Computed values

compound & space group & case & theory & volume per atom [Å^3/atom] \\
\hline
CdMn₃S₄ & P3̄m1 & pressurized to 1.5 GPa & DFT-PBE & 17.4 \\
Ge2Al2O5 & P-3m1 & - & rev-vdW-DF2 & 11.2 \\
NbW₃Se₈ & P6̄m2 & - & rev-vdW-DF2 & 20.9 \\
Cu2CdSnO4 & P-3m1 & at 5 GPa & MACE-MPA-0 (machine-learned potential) & 14.3 \\